Formula, Symmetry, Case, Functional, Result
SrLaZrTaO4N2, No. 4, -, DD-RSH-CAM with spin-orbit coupling, calculated bandgap 3.45 eV
BaAu2SnTe4, No. 114, -, DFT (r2SCAN), atomic volume 35.3 Å3/atom
NaFe(SeO3)2, No. 164, -, DFT (r2SCAN), maximum local magnetic moment 3.95 Bohr magnetons; saturation magnetization 0.00 T; FM stabilisation energy against the most favourable competing order -26 meV per magnetic atom
(110)-oriented Ca2CuZnAl2Sb2O12 surface, No. 86, -, DFT (r2SCAN), surface energy σ 1.70 J/m2
MnAl2Te4, No. 82, -, "a learned potential, quasi-harmonic to first order, on a structure that the potential relaxed and DFT didn't", MLIP-predicted c-axis CTE at 300 K 1.9 ×10⁻⁶ K⁻¹
ordered Cd0.5Zn0.5O, No. 122, temperature: 300, DFT (r2SCAN), "largest principal value of the r2SCAN BTE lattice thermal conductivity tensor at 300 K 11.20 W/mK; r2SCAN-BTE orientationally averaged lattice thermal conductivity at 300 K in the isotopically pure limit 11.12 W/mK; four-phonon (4ph) share of scattering among the phonons responsible for heat transport at 300 K from the Peierls–Boltzmann equation in r2SCAN 12.7 %; cutoff MFP giving half of the total lattice thermal conductivity at 300 K by the BTE with the r2SCAN meta-GGA 48.7 nm; κL along a at 300 K (BTE, r2SCAN) 11.20 W/mK; κL along b at 300 K (r2SCAN, phonon BTE) 11.20 W/mK"
Pb5Te2, R-3m, -, DFT (r2SCAN), atomic volume 35.9 Å3/atom
(01-18)-oriented Zr3N2 surface, No. 166, -, DFT (PBEsol), surface energy σ 1.91 J/m2
Zr4TeO11, No. 2, temperature: 300, hybrid DFT (HSE06), "HSE06 BTE lattice thermal conductivity κL in the best-conducting direction at 300 K 5.45 W/mK; isotropic average of κl at 300 K in the absence of isotopic disorder (HSE06 Boltzmann transport calculation) 3.68 W/mK; four-phonon scattering fraction for heat-carrying phonons at 300 K (BTE, HSE06) 11.9 %; MFP below which phonons contribute 50% of κ_lat at 300 K (HSE06, BTE) 7.8 nm; HSE06 lattice thermal conductivity in the a direction at 300 K from the phonon BTE 2.66 W/mK; HSE06 phonon thermal conductivity in the b direction at 300 K from Boltzmann transport theory 5.39 W/mK"
MgIn2P4, No. 122, "temperature: 300, grain: 20", r²SCAN+rVV10, "largest principal value of the r2SCAN BTE lattice thermal conductivity tensor at 300 K 6.89 W/mK; r2SCAN-BTE orientationally averaged lattice thermal conductivity at 300 K in the isotopically pure limit 6.44 W/mK; four-phonon (4ph) share of scattering among the phonons responsible for heat transport at 300 K from the Peierls–Boltzmann equation in r2SCAN 10.3 %; cutoff MFP giving half of the total lattice thermal conductivity at 300 K by the BTE with the r2SCAN meta-GGA 241.1 nm; κL along a at 300 K (BTE, r2SCAN) 6.19 W/mK; κL along b at 300 K (r2SCAN, phonon BTE) 6.19 W/mK"
CdRh2S4, Fd-3m, -, DFT (r2SCAN), atomic volume 18.9 Å3/atom
CaTh4P5, No. 87, -, "r²SCAN, for the best-conducting or the mean polarisation", first plasmon energy Ep (best-conducting or mean polarisation) 1.48 eV
K3BaBi4O12, No. 229, -, r²SCAN+rVV10, calculated bandgap 0.00 eV
(100)-oriented Sr8Sb4SeS surface, No. 82, "same facet, different termination", r²SCAN+rVV10, surface energy σ 0.83 J/m2
BaLa3LuSi3O13, P21, -, DFT (r2SCAN), compression modulus 126 GPa
BaPbTi2O6, No. 107, -, hybrid DFT (HSE06), calculated bandgap 3.24 eV